Within r²SCAN, interstitial H in amorphous InGaZnO4 (cooled at 3 K/ps) (charge +1, as a hydroxyl whose O is bonded to Zn at 1.97 Å, In at 2.12 Å, with the next O 2.18 Å from H) (remark: a learned potential made the glass; this method's wavenumbers just missed their lab check) is found to have a ν_O-H (harmonic) of 3631 1/cm, a d_O-H of 0.971 angstrom and a net charge on H by Bader partitioning of 0.60 e.